scalar-relativistic r²SCAN gives a two-atom system of uncharged Si and V in free space (lowest electronic state found, classical scattering by the repulsive part of the potential, by centre-of-mass energy) (remark: not checked against measurements) a transport cross section at 100 eV of 3.08 Å², a transport cross section at 300 eV of 1.82 Å², a transport cross section at 1000 eV of 0.817 Å² and a transport cross section at 3000 eV of 0.365 Å².

scalar-relativistic LDA gives a two-atom system of uncharged Ar and Rh in free space (lowest electronic state found, classical scattering by the repulsive part of the potential, by centre-of-mass energy) (remark: not checked against measurements) a transport cross section at 100 eV of 3.78 Å², a transport cross section at 300 eV of 2.37 Å², a transport cross section at 1000 eV of 1.28 Å² and a transport cross section at 3000 eV of 0.627 Å².

scalar-relativistic PBE0 gives a two-atom system of uncharged F and Sb in free space (lowest electronic state found, classical scattering by the repulsive part of the potential, by centre-of-mass energy) (remark: not checked against measurements) a transport cross section at 100 eV of 3.24 Å², a transport cross section at 300 eV of 1.95 Å², a transport cross section at 1000 eV of 0.957 Å² and a transport cross section at 3000 eV of 0.445 Å².

scalar-relativistic LDA gives a two-atom system of uncharged Cr and Y in free space (lowest electronic state found, classical scattering by the repulsive part of the potential, by centre-of-mass energy) (remark: not checked against measurements) a transport cross section at 100 eV of 3.70 Å², a transport cross section at 300 eV of 2.37 Å², a transport cross section at 1000 eV of 1.31 Å² and a transport cross section at 3000 eV of 0.660 Å².

scalar-relativistic PBE0 gives a two-atom system of uncharged Li and W in free space (lowest electronic state found, classical scattering by the repulsive part of the potential, by centre-of-mass energy) (remark: not checked against measurements) a transport cross section at 100 eV of 2.10 Å², a transport cross section at 300 eV of 1.14 Å², a transport cross section at 1000 eV of 0.516 Å² and a transport cross section at 3000 eV of 0.218 Å².

scalar-relativistic ωB97M-V gives a two-atom system of uncharged Cu and Sb in free space (lowest electronic state found, classical scattering by the repulsive part of the potential, by centre-of-mass energy) (remark: not checked against measurements) a transport cross section at 100 eV of 4.37 Å², a transport cross section at 300 eV of 2.82 Å², a transport cross section at 1000 eV of 1.54 Å² and a transport cross section at 3000 eV of 0.817 Å².

scalar-relativistic CCSD(T) gives a two-atom system of uncharged Cs and Ta in free space (lowest electronic state found, classical scattering by the repulsive part of the potential, by centre-of-mass energy) (remark: not checked against measurements; less sure, as one determinant describes the pair poorly) a transport cross section at 100 eV of 6.01 Å² and a transport cross section at 300 eV of 3.82 Å².

scalar-relativistic Hartree-Fock predicts that a two-atom system of uncharged Ar and Ti in free space (lowest electronic state found, classical scattering by the repulsive part of the potential, by centre-of-mass energy) (remark: not checked against measurements) has a transport cross section at 100 eV of 3.61 Å², a transport cross section at 300 eV of 2.00 Å², a transport cross section at 1000 eV of 0.948 Å² and a transport cross section at 3000 eV of 0.422 Å².